| Formula | Symmetry | Case | Functional | Result | experiment |
|---|---|---|---|---|---|
| B3 zinc oxide | - | - | PET-OMat-S (machine-learned potential) | bulk modulus 128 GPa | ZnO (zincite, P63mc): bulk modulus 138.9 GPa (polycrystal, 298 K, isothermal, 99% dense, ultrasonic interferometry) |
| Li2La2Ti3Se10 | I4/mmm | at 4 GPa | DFT-PBEsol | volume 20.4 Å³/atom | - |
| HgCdSTe | P-4m2 | - | DFT-PBE | volume 31.2 Å³/atom | - |
| Ta2NbN3 (tantalum niobium nitride) | P-62m | external pressure of 4 GPa | DFT-PBEsol | density of states at the Fermi level 0.123 states/eV per atom | - |